Simulation summary

Task: estimate the r2SCAN + SOC + Boltzmann transport result for CrB-type yttrium monosilicide in Cmcm (remark: the same calculation in r2SCAN missed its lab check).
Answer: phonon-limited electrical resistivity along a at 373 K 93.8 μΩ·cm, electron-phonon resistivity at 373 K along [010] 48.6 μΩ·cm, c-axis phonon-limited resistivity at 373 K 15.3 μΩ·cm and direction-averaged phonon-limited resistivity at 373 K 31.1 μΩ·cm

Q: What does RPBE + Boltzmann transport give for eta2-AlCu (remark: the same calculation in r2SCAN missed its lab check)?
A: The phonon-limited electrical resistivity along the a axis at 373 K, ρ_xx is 8.62 μΩ·cm, the phonon-limited resistivity at 373 K, yy component, along b is 5.92 μΩ·cm, the phonon-limited resistivity at 373 K, zz component is 7.16 μΩ·cm, the off-diagonal xz component of the phonon-limited resistivity tensor at 373 K is 0.987 μΩ·cm and the direction-averaged phonon-limited resistivity at 373 K is 7.00 μΩ·cm.

Task: estimate the RPBE + Boltzmann transport result for tantalum heminitride in P-3m1 (remark: the same calculation in r2SCAN missed its lab check).
Answer: phonon-limited electrical resistivity along a at 373 K 27.6 μΩ·cm, c-axis phonon-limited resistivity at 373 K 16.5 μΩ·cm and direction-averaged phonon-limited resistivity at 373 K 22.6 μΩ·cm

Task: estimate the PBEsol + Boltzmann transport result for CrB-type CaSi in Cmcm (remark: the same calculation in r2SCAN missed its lab check).
Answer: phonon-limited electrical resistivity along a at 373 K 47.3 μΩ·cm, electron-phonon resistivity at 373 K along [010] 71.4 μΩ·cm, c-axis phonon-limited resistivity at 373 K 26.5 μΩ·cm and direction-averaged phonon-limited resistivity at 373 K 41.2 μΩ·cm

Q: What does PBEsol + Boltzmann transport give for RhB in P63/mmc (remark: the same calculation in r2SCAN missed its lab check)?
A: The phonon-limited electrical resistivity along a at 373 K is 11.5 μΩ·cm, the c-axis phonon-limited resistivity at 373 K is 7.31 μΩ·cm and the direction-averaged phonon-limited resistivity at 373 K is 9.67 μΩ·cm.

Task: estimate the r2SCAN + SOC + Boltzmann transport result for YCu2Si2 in I4/mmm (remark: the same calculation in r2SCAN missed its lab check).
Answer: phonon-limited electrical resistivity along a at 373 K 13.1 μΩ·cm, c-axis phonon-limited resistivity at 373 K 12.8 μΩ·cm and direction-averaged phonon-limited resistivity at 373 K 13.0 μΩ·cm

Task: estimate the r2SCAN + Boltzmann transport result for Al3Os2 in I4/mmm (remark: this method missed its lab check).
Answer: phonon-limited electrical resistivity along a at 373 K 13.0 μΩ·cm, c-axis phonon-limited resistivity at 373 K 53.3 μΩ·cm and direction-averaged phonon-limited resistivity at 373 K 17.3 μΩ·cm

Task: estimate the r2SCAN + Boltzmann transport result for Ru2Al3 in I4/mmm (remark: this method missed its lab check).
Answer: phonon-limited electrical resistivity along a at 373 K 8.23 μΩ·cm, c-axis phonon-limited resistivity at 373 K 27.7 μΩ·cm and direction-averaged phonon-limited resistivity at 373 K 10.8 μΩ·cm

Q: What does PBEsol + Boltzmann transport give for GaAu2Mg in P63/mmc (remark: the same calculation in r2SCAN missed its lab check)?
A: The phonon-limited electrical resistivity along a at 373 K is 8.14 μΩ·cm, the c-axis phonon-limited resistivity at 373 K is 24.0 μΩ·cm and the direction-averaged phonon-limited resistivity at 373 K is 10.4 μΩ·cm.

Task: estimate the r2SCAN + SOC + Boltzmann transport result for CoW2B2 in Immm (remark: the same calculation in r2SCAN missed its lab check).
Answer: phonon-limited electrical resistivity along a at 373 K 27.6 μΩ·cm, electron-phonon resistivity at 373 K along [010] 20.8 μΩ·cm, c-axis phonon-limited resistivity at 373 K 37.1 μΩ·cm and direction-averaged phonon-limited resistivity at 373 K 27.0 μΩ·cm

Q: What does PBEsol + Boltzmann transport give for IrLi in P-6m2 (remark: the same calculation in r2SCAN missed its lab check)?
A: The phonon-limited electrical resistivity along a at 373 K is 7.50 μΩ·cm, the c-axis phonon-limited resistivity at 373 K is 1880 μΩ·cm and the direction-averaged phonon-limited resistivity at 373 K is 11.2 μΩ·cm.

Task: estimate the PBEsol + Boltzmann transport result for D011 NiAl3 (remark: the same calculation in r2SCAN missed its lab check).
Answer: phonon-limited electrical resistivity along a at 373 K 17.8 μΩ·cm, electron-phonon resistivity at 373 K along [010] 14.1 μΩ·cm, c-axis phonon-limited resistivity at 373 K 18.0 μΩ·cm and direction-averaged phonon-limited resistivity at 373 K 16.4 μΩ·cm

Q: What does r2SCAN + SOC + Boltzmann transport give for Au2InGa2 in P63/mmc (remark: the same calculation in r2SCAN missed its lab check)?
A: The phonon-limited electrical resistivity along a at 373 K is 13.0 μΩ·cm, the c-axis phonon-limited resistivity at 373 K is 33.1 μΩ·cm and the direction-averaged phonon-limited resistivity at 373 K is 16.3 μΩ·cm.

Q: What does RPBE + Boltzmann transport give for D019 Rh3Mo (remark: the same calculation in r2SCAN missed its lab check)?
A: The phonon-limited electrical resistivity along a at 373 K is 27.0 μΩ·cm, the c-axis phonon-limited resistivity at 373 K is 26.9 μΩ·cm and the direction-averaged phonon-limited resistivity at 373 K is 27.0 μΩ·cm.

Task: estimate the PBEsol + Boltzmann transport result for δ-AuSn in P63/mmc (remark: the same calculation in r2SCAN missed its lab check).
Answer: phonon-limited electrical resistivity along a at 373 K 12.2 μΩ·cm, c-axis phonon-limited resistivity at 373 K 17.1 μΩ·cm and direction-averaged phonon-limited resistivity at 373 K 13.5 μΩ·cm

Task: estimate the r2SCAN + Boltzmann transport result for D022 titanium trialuminide in I4/mmm (D0_22 structure) (remark: this method missed its lab check).
Answer: phonon-limited electrical resistivity along a at 373 K 12.3 μΩ·cm, c-axis phonon-limited resistivity at 373 K 13.4 μΩ·cm and direction-averaged phonon-limited resistivity at 373 K 12.6 μΩ·cm